First-principles data

Q: What does DFT (PBEsol) give for Co6 Mo1 Ta1 (P4/mmm, No. 123) (under 5 GPa pressure)?
A: The change in volume is -1.685 %.

Q: What does DFT (r2SCAN) give for N5 Nb3 Zr2 (R-3m, No. 166) (under 4.5 GPa pressure)?
A: The change in volume is -1.457 %.

Q: What does DFT (r2SCAN) give for Cd2 Mg1 S3 (P6₃mc, No. 186) (under 3 GPa pressure)?
A: The change in volume is -4.401 %.

Q: What does DFT (PBEsol) give for As1 Bi1 Hf3 P1 Ru3 (P-6, No. 174) (under 2.5 GPa pressure)?
A: The change in volume is -1.298 %.

Q: What does DFT (PBEsol) give for hcp Ru (P63/mmc) (at 4 GPa)?
A: The change in volume is -1.109 %.

Q: What does DFT (r2SCAN) give for Ba2 Bi1 O6 Ta1 (P4/mmm, No. 123) (under 2.5 GPa pressure)?
A: The change in volume is -1.767 %.

Q: What does DFT (PBEsol) give for C3 Ge2 Si4 Zr1 (R3m, No. 160) (under 6 GPa pressure) (remark: doubtful: the cells may differ in a second way, such as a distortion that only some of them made, so their differences needn't come from the stated change)?
A: The change in volume is -4.826 %.

Task: estimate the DFT (PBEsol) result for Nb1 O4 Sc1 (P-4m2, No. 115) (under 6 GPa pressure).
Answer: change in volume -3.011 %

Q: What does DFT (PBE) give for Co6 Fe1 Pt7 (P4/mmm, No. 123) (under 5 GPa pressure)?
A: The change in volume is -2.165 %.

Q: What does DFT (PBEsol) give for Hf5SiN8 (R-3m) (at 5 GPa)?
A: The change in volume is -2.086 %.

Q: What does DFT (PBE) give for Nb1 O4 Y1 (P-4m2, No. 115) (under 4 GPa pressure)?
A: The change in volume is -2.401 %.

Task: estimate the DFT (PBEsol) result for Li8 O6 Pt1 (R-3, No. 148) (under 10 GPa pressure).
Answer: change in volume -7.712 %

Task: estimate the DFT (r2SCAN) result for D019 V₃Sn (P6₃/mmc, No. 194) (under 2 GPa pressure).
Answer: change in volume -1.284 %

Task: estimate the DFT (PBEsol) result for Ag1 Ga1 Y2 (P4/mmm, No. 123) (under 6 GPa pressure).
Answer: change in volume -6.778 %

Q: What does DFT (r2SCAN) give for O4 Si1 Ti1 (P-3m1, No. 164) (under 6 GPa pressure)?
A: The change in volume is -4.594 %.

Q: What does DFT (r2SCAN) give for K6 Se4 Zn1 (P6₃mc, No. 186) (under 1.5 GPa pressure)?
A: The change in volume is -5.945 %.

Task: estimate the DFT (PBEsol) result for Bi2 I1 O4 Pr1 (P4/mmm, No. 123) (under 12 GPa pressure).
Answer: change in volume -12.56 %

Q: What does DFT (PBE) give for B12 Pb1 Sn1 (P4/mmm, No. 123) (under 3 GPa pressure)?
A: The change in volume is -1.896 %.

Task: estimate the rVV10 result for F6 Pb2 Zn1 (I4/mmm, No. 139) (under 7.5 GPa pressure).
Answer: change in volume -8.032 %

Task: estimate the rev-vdW-DF2 result for Al1 Au6 Ga1 H12 (R-3m, No. 166) (under 3 GPa pressure).
Answer: change in volume -14.54 %

Q: What does DFT (PBEsol) give for Ag1 Se1 Te1 Zr1 (R3m, No. 160) (under 6 GPa pressure)?
A: The change in volume is -6.886 %.

Q: What does DFT (PBEsol) give for Li4CuAsF3 (P6/mmm) (at 3 GPa)?
A: The change in volume is -6.401 %.

Q: What does DFT (PBEsol) give for O2 Sc2 Se1 (I4/mmm, No. 139) (under 3 GPa pressure)?
A: The change in volume is -2.676 %.

Task: estimate the rev-vdW-DF2 result for ZnPbS2 (P4mm) (at 3 GPa).
Answer: change in volume -6.030 %

Task: estimate the DFT (PBE) result for Mg2SSe (P3m1) (at 1 GPa).
Answer: change in volume -1.909 %

Q: What does DFT (PBEsol) give for GdBi2O4I (P4/mmm) (at 6 GPa)?
A: The change in volume is -7.309 %.

Q: What does PBE+D3(BJ) give for Ga1 In3 S2 Se2 (P3m1, No. 156) (under 1.5 GPa pressure)?
A: The change in volume is -4.465 %.

Task: estimate the DFT (PBEsol) result for Ag1 Al12 Ni1 Rh2 (I4/mmm, No. 139) (under 6 GPa pressure).
Answer: change in volume -4.656 %

Q: What does DFT (PBE) give for PbHfO2S (P4/mmm) (at 10 GPa)?
A: The change in volume is -7.306 %.

Task: estimate the DFT (PBEsol) result for Ba2 Nb1 O6 Ti1 (P4/mmm, No. 123) (under 5 GPa pressure).
Answer: change in volume -2.569 %

Task: estimate the DFT (PBE) result for Hf2 O10 Zr3 (R-3m, No. 166) (under 4 GPa pressure).
Answer: change in volume -1.584 %

Q: What does DFT (PBE) give for TaNbC2 (P-6) (at 10 GPa)?
A: The change in volume is -3.867 %.